DFT results

Q: What does PBEsol on rescaled r²SCAN geometries give for O at a vacancy trap on the Si sublattice of VSi2 (vanadium disilicide) (P6222) (remark: not checked against measurements)?
A: The log10 of the vacancies per host atom needed to trap half of the O (100 °C) is -27.0, the log10 of the vacancies per host atom needed to trap half of the O (400 °C) is -15.1 and the log10 of the vacancies per host atom needed to trap half of the O (800 °C) is -9.5.